DFT results

LiAg (space group #141) / PET-OMAD-S (machine-learned potential) / compression modulus 51 GPa